Calculated properties

Compound, Theory, Remark, Thermochemical reaction threshold ΔE(0 K) [eV]
dissociative electron attachment to gas-phase ZrF4(AsH3) yielding ZrF3(AsH3)⁻ + F, ωB97M-V//ωB97X-D3(BJ), not checked against measurements, 6.04
gas-phase dissociative electron attachment e⁻ + GeCl2(SMe2) → GeCl2⁻ + Me2S, B2GP-PLYP-D3(BJ)//ωB97X-D3(BJ), not checked against measurements, -0.55